| compound | space group | case | functional | remark | result |
|---|---|---|---|---|---|
| orthorhombic Sr3Mg6In5 | Immm | - | r2SCAN | - | imaginary part of the interband dielectric function at 3 eV 11; imaginary part of the interband dielectric function at 5 eV 2.9 |
| triclinic C17H15BF2N2O2 | P-1 | - | r2SCAN+rVV10 | - | oxygen 2p occupation number per atom 4.3; O 2p-band center vs. VBM (occupied states) -5.05 eV; nitrogen 2p occupation number per atom 3.3; N 2p-band center vs. VBM (occupied states) -5.14 eV; fluorine 2p occupation number per atom 5.5; F 2p-band center vs. VBM (occupied states) -5.45 eV |
| orthorhombic CaPdAs | Pnma | - | r2SCAN+SOC | - | valence-band spin-splitting energy 0.00 meV; valence-band spin-splitting strength αv 0.00 eV Å; conduction-band spin splitting 0.00 meV; spin-splitting strength α in the conduction band 0.00 eV Å |
| tetragonal MgTa2Pd9 | P4/mmm | - | r2SCAN | - | tantalum 5d occupation number per atom 3.7; occupied Ta 5d band center relative to the Fermi level -4.07 eV; palladium 4d occupation number per atom 9.3; occupied Pd 4d band center relative to the Fermi level -3.89 eV |
| rhombohedral AgZr4S8 | R-3m | - | r2SCAN | - | optical reflectivity R at 450 nm 34 %; optical reflectivity R at 550 nm 34 %; optical reflectivity R at 633 nm 30 %; optical reflectivity R at 650 nm 28 % |
| monoclinic Na3Cr2SbTe6 | C2/m | - | r2SCAN+rVV10 | - | hole eff. mass (15° from [10−1]) 0.55 m_e; hole eff. mass (b direction) 1.2 m_e; hole eff. mass (10° from [101]) 3.6 m_e |
| tetragonal MnCo2NiN | P4/mmm | - | r2SCAN | - | total magnetic moment per atom 1.5 μB per atom |
| cubic FeNiAl2 | Fm-3m | - | r2SCAN | - | elastic constant C11 244 GPa; elastic constant C12 103 GPa; elastic constant C44 139 GPa |
| monoclinic AgCuV2O6 | C2/c | - | r2SCAN shifted to the HSE06 gap | - | computed absorption onset energy minus bandgap 0.04 eV; photon energy at which the direct absorption coefficient reaches 10 μm⁻¹ 2.22 eV; α at 589 nm (direct transitions only) 2.9 per μm; ideal solar cell efficiency for a 0.5 μm thick absorber with direct absorption only 21.4 % |
| rhombohedral YMg2Au4Zn | R-3m | - | r2SCAN | metallic, and in good metals electrons carry most of the heat | B/G ratio 3.66; longitudinal sound velocity vL 3.40 km/s; S-wave velocity VS 1.52 km/s; average sound velocity 1.72 km/s; TD 192 K; minimal lattice thermal conductivity (k_min) 0.51 W/(m K) |
| orthorhombic CdSnSbP | I2_12_12_1 | - | r2SCAN+rVV10 | - | nearest-neighbour Sn–P distance 2.57 Å; nearest-neighbour Cd–P distance 2.60 Å; nearest-neighbour Sn–Sb distance 2.78 Å |
| orthorhombic Sr4AlRuO8 | Cmmm | Mössbauer signal from 99Ru nuclei | r2SCAN | - | δ(Ru) relative to metallic Ru 0.05 mm/s; Mössbauer quadrupole coupling of ruthenium 0.13 mm/s; zz component of the Ru electric-field-gradient tensor in its principal axis system 1.73 ×10²¹ V/m²; η of the EFG at Ru 0.04 |
| monoclinic PtAuGe3 | C2/m | - | r2SCAN | - | platinum 5d occupation number per atom 8.9; occupied Pt 5d band center relative to the Fermi level -4.15 eV; gold 5d occupation number per atom 9.5; occupied Au 5d band center relative to the Fermi level -5.19 eV; germanium 4s occupation number per atom 1.6; occupied Ge 4s band center relative to the Fermi level -8.46 eV |
| Sn3S | Pmm2 | - | HSE06 | - | computed VBM–CBM gap 0.0 eV |
| monoclinic Pb2VOF6 | C2/c | - | r2SCAN+U | - | elastic constant C44 20.9 GPa; elastic constant C55 21.1 GPa; elastic constant C66 23.3 GPa; elastic constant C15 8.1 GPa; elastic constant C25 1.4 GPa; elastic constant C35 6.6 GPa |
| trigonal CsLaHgCl6 | P-31c | - | r2SCAN+rVV10 | - | energy above hull (E_hull) 107 meV per atom; cohesive energy 3.52 eV/atom; theoretical density 3.49 g/cm³; SOC-corrected formation energy -2.000 eV/atom |